Calculated properties

Compound & Theory & Remark & Result \\
\hline
Ba$_2$MgWO$_6$ (110)/MgB$_7$ (010) & r2SCAN+rVV10 with HSE06 band edges & - & valence band offset of the film with respect to the substrate -3.09 eV; conduction band offset of the film with respect to the substrate -0.95 eV \\
NaCl (110)/Ba$_2$ZnAs$_2$ (010) & r2SCAN+rVV10 with HSE06 band edges & - & valence band offset of the film with respect to the substrate -4.48 eV; conduction band offset of the film with respect to the substrate 1.09 eV \\
PrSF (001)/BaHBr (001) & r2SCAN+rVV10 with HSE06 band edges & 4f levels left out & valence band offset of the film with respect to the substrate -0.33 eV; conduction band offset of the film with respect to the substrate -2.34 eV \\
Fm-3m Cs2PbCl6(111) on R-3m GaGeTe(0001) & r2SCAN+rVV10 with HSE06 band edges & - & valence band offset of the film with respect to the substrate -2.34 eV; conduction band offset of the film with respect to the substrate -0.72 eV \\
Cu$_3$TaSe$_4$ (110)/ZnGa$_2$O$_4$ (110) & r2SCAN+rVV10 with HSE06 band edges & - & valence band offset of the film with respect to the substrate 3.14 eV; conduction band offset of the film with respect to the substrate 1.11 eV \\
Ca$_2$Ta$_2$O$_7$ (110)/GeSe (001) & r2SCAN+rVV10 with HSE06 band edges & - & valence band offset of the film with respect to the substrate -1.97 eV; conduction band offset of the film with respect to the substrate 0.41 eV \\
ThS$_2$ (001)/Bi$_2$Se$_3$ (0001) & r2SCAN+rVV10 with HSE06 band edges & - & valence band offset of the film with respect to the substrate 0.70 eV \\
Bi$_2$O$_2$S (021)/MgTe (10-10) & r2SCAN+rVV10 with HSE06 band edges & - & valence band offset of the film with respect to the substrate -0.23 eV \\
BAs (110)/HoAuSn (110) & r2SCAN+rVV10 with HSE06 band edges & 4f levels left out & valence band offset of the film with respect to the substrate -0.50 eV; conduction band offset of the film with respect to the substrate 1.22 eV \\
GaSb (110)/AlInAs$_2$ (100) [zincblende (110)], coincidence cell 3 & r2SCAN+rVV10 & this method missed its lab check & valence band offset of the film with respect to the substrate 0.82 eV; conduction band offset of the film with respect to the substrate -0.02 eV \\
P21/m Zn3Mo2O9(101) on P42/mnm MgF2(110) & r2SCAN+rVV10 with HSE06 band edges & - & valence band offset of the film with respect to the substrate 3.15 eV; conduction band offset of the film with respect to the substrate -2.08 eV \\
GaAs (100)/CdSnP$_2$ (100), coincidence cell 3 & HSE06 & not checked against measurements & valence band offset of the film with respect to the substrate 0.29 eV; conduction band offset of the film with respect to the substrate 0.42 eV \\
cubic ZnS (110)/GaSb (110) & r2SCAN+rVV10 with HSE06 band edges & - & valence band offset of the film with respect to the substrate -1.84 eV; conduction band offset of the film with respect to the substrate 0.95 eV \\
BaSe (100)/GaAs (110) & r2SCAN+rVV10 with HSE06 band edges & - & valence band offset of the film with respect to the substrate -0.76 eV; conduction band offset of the film with respect to the substrate 0.61 eV \\
AlGaAs$_2$ (112) [zincblende (110)]/WS$_2$ (0001) & r2SCAN+rVV10 with HSE06 band edges & - & valence band offset of the film with respect to the substrate 0.03 eV; conduction band offset of the film with respect to the substrate 0.27 eV \\
Rb$_2$S (110)/SrCN$_2$ (01-12) & r2SCAN+rVV10 with HSE06 band edges & - & valence band offset of the film with respect to the substrate 0.45 eV; conduction band offset of the film with respect to the substrate -0.99 eV \\
Sr$_2$Nb$_2$O$_7$ (010)/InGaAs$_2$ (100) [zincblende (110)] & r2SCAN+rVV10 with HSE06 band edges & - & valence band offset of the film with respect to the substrate -4.14 eV; conduction band offset of the film with respect to the substrate -0.65 eV \\
P-4m2 AlGaAs2(100) [zincblende (110)] on I-42d ZnSnP2(110) & r2SCAN+rVV10 with dielectric-dependent hybrid r2SCAN band edges & not checked against measurements & valence band offset of the film with respect to the substrate 0.04 eV; conduction band offset of the film with respect to the substrate 0.11 eV \\
SrMg$_2$N$_2$ (0001)/Xe (100) & r2SCAN+rVV10 with HSE06 band edges & - & valence band offset of the film with respect to the substrate 4.39 eV; conduction band offset of the film with respect to the substrate 0.36 eV \\
AgAlS$_2$ (110)/ZnSiAs$_2$ (110), coincidence cell 2 & r2SCAN+rVV10 with dielectric-dependent hybrid r2SCAN band edges & this method missed its lab check & valence band offset of the film with respect to the substrate -1.59 eV; conduction band offset of the film with respect to the substrate 0.44 eV \\
I-42d SiO2(110) on Fddd InOF(011) & r2SCAN+rVV10 with HSE06 band edges & - & valence band offset of the film with respect to the substrate -0.79 eV; conduction band offset of the film with respect to the substrate 3.89 eV \\
hexagonal CdS (10-10)/Ca$_4$As$_2$O (101) & r2SCAN+rVV10 with HSE06 band edges & - & valence band offset of the film with respect to the substrate -1.12 eV; conduction band offset of the film with respect to the substrate -0.79 eV \\
Ga$_2$AsP (100) [zincblende (110)]/CuBr (110) & HSE06 & not checked against measurements & valence band offset of the film with respect to the substrate 0.28 eV; conduction band offset of the film with respect to the substrate -0.13 eV \\
CuInS$_2$ (110)/Ga$_2$AsP (100) [zincblende (110)] & r2SCAN+rVV10 & not checked against measurements & valence band offset of the film with respect to the substrate 0.05 eV; conduction band offset of the film with respect to the substrate -0.98 eV \\